a (112̄0)-oriented CoNiCu₆ surface [R3m] (5.0 Å thick film) was studied in DFT-PBEsol, where its density of states within about 0.2 eV of the Fermi level equals 0.699 states/eV per atom, its spin polarisation near the Fermi level equals -41.85 % and its largest spin moment on one atom equals 1.891 μB.
Within r2SCAN+SOC, the (10-10) surface of Pd2Au3CuSn6 [P-3m1] (10.9 Å film) is found to have a density of states within about 0.2 eV of the Fermi level of 0.470 states/eV per atom.
Within HISS, the (010) surface of Zr2Co2Al [Immm] (13.0 Å film) is found to have a density of states within about 0.2 eV of the Fermi level of 0.444 states/eV per atom.
V4N2PAs [P-6m2] was studied in HSEsol, where its density of states within about 0.2 eV of the Fermi level equals 0.466 states/eV per atom.
Within DFT-r2SCAN, the (10-10) surface of TiMoC2 [R-3m] (4.4 Å film) is found to have a density of states within about 0.2 eV of the Fermi level of 0.446 states/eV per atom.
Within HSE12s, a (3 1 1)-oriented Ra₂Si surface [Fm3̄m] (9.7 Å thick film) is found to have a density of states within about 0.2 eV of the Fermi level of 0.771 states/eV per atom.
ZnIn₅Ga₄ [C2/m] was studied in DFT-HSE06 (remark: doubtful), where its density of states within about 0.2 eV of the Fermi level equals 0.334 states/eV per atom.
The (010) surface of Ca3Zn4 [Immm] (11.1 Å film) was studied in DFT-r2SCAN, where its density of states within about 0.2 eV of the Fermi level equals 0.658 states/eV per atom.
Within DFT-PBEsol, a (1 0 1)-oriented HfTa₂Al₂ surface [P4/mbm] (10.8 Å thick film) is found to have a density of states within about 0.2 eV of the Fermi level of 0.729 states/eV per atom.
a (112̄0)-oriented ScSb surface [P6₃/mmc] (10.2 Å thick film) was studied in mBEEF (remark: doubtful), where its density of states within about 0.2 eV of the Fermi level equals 0.243 states/eV per atom.
Ti₅In₂Sb [I4/mmm] was studied in DFT-r2SCAN, where its density of states within about 0.2 eV of the Fermi level equals 0.804 states/eV per atom.
a (0 1 0)-oriented InAu₂SnBi surface [C2/m] (6.7 Å thick film) was studied in DFT (LDA) (remark: doubtful), where its density of states within about 0.2 eV of the Fermi level equals 0.359 states/eV per atom.
Zr₂ZnC [Cmcm] was studied in DFT-r2SCAN, where its density of states within about 0.2 eV of the Fermi level equals 0.415 states/eV per atom.
a (1 0 1)-oriented K₂RuCl₄Br₂ surface [I4/mmm] (11.4 Å thick film) was studied in DFT-PBEsol, where its density of states within about 0.2 eV of the Fermi level equals 0.641 states/eV per atom, its spin polarisation near the Fermi level equals -99.91 % and its largest spin moment on one atom equals 1.304 μB.
a (1 0 0)-oriented Sc₄CNO₂ surface [I4/mmm] (11.2 Å thick film) was studied in DFT-r2SCAN, where its density of states within about 0.2 eV of the Fermi level equals 0.163 states/eV per atom.
a (1 1 0)-oriented YB₆ surface [Pm3̄m] (11.5 Å thick film) was studied in HISS, where its density of states within about 0.2 eV of the Fermi level equals 0.119 states/eV per atom.
The (001) surface of Sc3Se2S2 [C2/m] (12.8 Å film) was studied in mTASK, where its density of states within about 0.2 eV of the Fermi level equals 0.270 states/eV per atom.
a (0 0 1)-oriented La₂Sb surface [Pnma] (10.5 Å thick film) was studied in DFT-PBEsol, where its density of states within about 0.2 eV of the Fermi level equals 1.264 states/eV per atom.
Within optB88-vdW, a (112̄0)-oriented Ni₂CuAl₄ surface [R3̄m] (10.1 Å thick film) is found to have a density of states within about 0.2 eV of the Fermi level of 0.360 states/eV per atom.
AlBiS₂ [P2/c] was studied in DFT-r2SCAN, where its density of states within about 0.2 eV of the Fermi level equals 0.095 states/eV per atom.
Within BLYP, a (1 0 0)-oriented beta-ZrSi surface (7.5 Å thick film) is found to have a density of states within about 0.2 eV of the Fermi level of 0.773 states/eV per atom.
Within r2SCAN+SOC, Ta2Pd4Au3 [C2/m] is found to have a density of states within about 0.2 eV of the Fermi level of 0.308 states/eV per atom.
The (010) surface of ScPdAu4 [C2/m] (8.6 Å film) was studied in DFT-PBEsol, where its density of states within about 0.2 eV of the Fermi level equals 0.506 states/eV per atom.
The (001) surface of PuSb [Fm-3m] (6.2 Å film) was studied in PBEsol+SOC, where its density of states within about 0.2 eV of the Fermi level equals 3.671 states/eV per atom, its largest spin moment on one atom equals 4.716 μB and its largest orbital moment on one atom, in size equals 2.994 μB.